Computed values

| crystal | space group | case | functional | remark | result |
|---|---|---|---|---|---|
| niobium monophosphide (NbP) | I4₁md, tetragonal | free-standing 0.93 nm diameter [110] nanowire, wire stoichiometry Nb₁₀P₁₀, 20 atoms in the 1D unit cell, temperature 300 K, axial current flow | PBEsol on rescaled r²SCAN geometries | not checked against measurements; partly reconstructed from the ideal cut; functionals differ widely on its moments; the k-mesh may miscount a channel | Sharvin conductance at a Fermi-level offset of -0.2 eV 3.79 G₀; Sharvin conductance at a Fermi-level offset of -0.1 eV 3.45 G₀; Sharvin conductance at a Fermi-level offset of +0.1 eV 4.39 G₀; Sharvin conductance at a Fermi-level offset of +0.2 eV 3.22 G₀ |
| cobalt monosilicide (CoSi) | P2₁3, cubic | free-standing 1.08 nm diameter [100] nanowire, wire stoichiometry Co₁₉Si₁₉, 38 atoms in the 1D unit cell, temperature 300 K, axial current flow | PBEsol on rescaled r²SCAN geometries | not checked against measurements; functionals differ widely on its moments | Sharvin conductance at a Fermi-level offset of -0.2 eV 2.57 G₀; Sharvin conductance at a Fermi-level offset of -0.1 eV 2.65 G₀; Sharvin conductance at a Fermi-level offset of +0.1 eV 3.54 G₀; Sharvin conductance at a Fermi-level offset of +0.2 eV 3.47 G₀ |
| niobium metal (Nb) | Im3̄m, cubic | free-standing 1.24 nm diameter [111] nanowire, 19 atoms per unit cell, T = 300 K, transport along the wire axis | PBEsol + non-self-consistent spin-orbit coupling on rescaled r²SCAN geometries | not checked against measurements; functionals differ widely on its moments | ballistic Landauer conductance 14.9 G₀; area-normalized ballistic conductance 0.974 ×10¹⁵ S/m²; conductance per unit cross section relative to bulk in the ballistic limit 0.508; conductivity ratio σ/σ_bulk assuming equal, constant relaxation times 0.311 |
| aluminium (Al) | Fm3̄m, cubic | free-standing 2.1 nm diameter [111] nanowire, 151 atoms per unit cell, T = 300 K, transport along the wire axis | RPBE on rescaled r²SCAN geometries | not checked against measurements; the k-mesh may miscount a channel | Sharvin conductance at a Fermi-level offset of -0.2 eV 26.9 G₀; Sharvin conductance at a Fermi-level offset of -0.1 eV 31.1 G₀; Sharvin conductance at a Fermi-level offset of +0.1 eV 31.5 G₀; Sharvin conductance at a Fermi-level offset of +0.2 eV 28.3 G₀ |
| osmium (Os) | P6₃/mmc, hexagonal | free-standing 0.95 nm diameter [10-10] nanowire, 24 atoms per unit cell, T = 300 K, transport along the wire axis | RPBE on rescaled r²SCAN geometries | not checked against measurements; functionals differ widely on its moments | Sharvin conductance at a Fermi-level offset of -0.2 eV 5.72 G₀; Sharvin conductance at a Fermi-level offset of -0.1 eV 5.51 G₀; Sharvin conductance at a Fermi-level offset of +0.1 eV 6.40 G₀; Sharvin conductance at a Fermi-level offset of +0.2 eV 6.02 G₀ |
| IrAl | Pm3̄m, cubic | free-standing 1.21 nm diameter [110] nanowire, wire stoichiometry Al₁₈Ir₁₈, 36 atoms in the 1D unit cell, temperature 300 K, axial current flow | r²SCAN | not checked against measurements; magnetic here, unlike the bulk, perhaps spuriously; functionals differ widely on its moments | Sharvin conductance at a Fermi-level offset of -0.2 eV 8.24 G₀; Sharvin conductance at a Fermi-level offset of -0.1 eV 8.95 G₀; Sharvin conductance at a Fermi-level offset of +0.1 eV 7.73 G₀; Sharvin conductance at a Fermi-level offset of +0.2 eV 8.17 G₀ |
| tungsten silicide (WSi₂) | I4/mmm, tetragonal | free-standing 1.03 nm diameter [001] nanowire, wire stoichiometry W₁₆Si₃₂, 48 atoms in the 1D unit cell, temperature 300 K, axial current flow | PBEsol on rescaled r²SCAN geometries | not checked against measurements | ballistic Landauer conductance 6.28 G₀; area-normalized ballistic conductance 0.590 ×10¹⁵ S/m²; conductance per unit cross section relative to bulk in the ballistic limit 3.92; conductivity ratio σ/σ_bulk assuming equal, constant relaxation times 2.27 |
| wolfram (W) | Im3̄m, cubic | free-standing 0.76 nm diameter [100] nanowire, 9 atoms per unit cell, T = 300 K, transport along the wire axis | RPBE on rescaled r²SCAN geometries | not checked against measurements | ballistic Landauer conductance 12.8 G₀; area-normalized ballistic conductance 2.15 ×10¹⁵ S/m²; conductance per unit cross section relative to bulk in the ballistic limit 2.38; conductivity ratio σ/σ_bulk assuming equal, constant relaxation times 1.85 |
| Mo2N | I41/amd | free-standing 0.8 nm diameter [100] nanowire, 18 atoms per repeat, as Mo12N6, 300 K, current along the wire | PBEsol + non-self-consistent spin-orbit coupling on rescaled r²SCAN geometries | not checked against measurements; partly reconstructed from the ideal cut | Sharvin conductance at a Fermi-level offset of -0.2 eV 6.65 G₀; Sharvin conductance at a Fermi-level offset of -0.1 eV 5.84 G₀; Sharvin conductance at a Fermi-level offset of +0.1 eV 3.87 G₀; Sharvin conductance at a Fermi-level offset of +0.2 eV 4.81 G₀ |
| elemental silver (Ag) | Fm3̄m, cubic | free-standing 0.87 nm diameter [100] nanowire, 14 atoms per unit cell, T = 300 K, transport along the wire axis | RPBE on rescaled r²SCAN geometries | not checked against measurements | ballistic Landauer conductance 6.92 G₀; area-normalized ballistic conductance 0.864 ×10¹⁵ S/m²; conductance per unit cross section relative to bulk in the ballistic limit 1.05; conductivity ratio σ/σ_bulk assuming equal, constant relaxation times 0.777 |
| Pt | Fm-3m | free-standing 1.26 nm diameter [110] nanowire, 23 atoms per repeat, 300 K, current along the wire | PBEsol + non-self-consistent spin-orbit coupling | not checked against measurements | Sharvin conductance at a Fermi-level offset of -0.2 eV 19.2 G₀; Sharvin conductance at a Fermi-level offset of -0.1 eV 19.7 G₀; Sharvin conductance at a Fermi-level offset of +0.1 eV 18.5 G₀; Sharvin conductance at a Fermi-level offset of +0.2 eV 17.3 G₀ |
| ruthenium metal (Ru) | P6₃/mmc, hexagonal | free-standing 0.94 nm diameter [10-10] nanowire, 24 atoms per unit cell, T = 300 K, transport along the wire axis | r²SCAN | not checked against measurements; magnetic here, unlike the bulk, perhaps spuriously; functionals differ widely on its moments | ballistic Landauer conductance 5.66 G₀; area-normalized ballistic conductance 0.633 ×10¹⁵ S/m²; conductance per unit cross section relative to bulk in the ballistic limit 0.450; conductivity ratio σ/σ_bulk assuming equal, constant relaxation times 0.186; majority-spin ballistic conductance fraction G_maj/(G_maj + G_min) 58 % |